Calculated properties

When tetragonal Pd₂La₂PNO₂ (P4mm, tetragonal) is calculated with DFT-HSE06 (remark: doubtful: this method may have relaxed the cell to another structure than the given one), the volume is 17.4 Å³ per atom.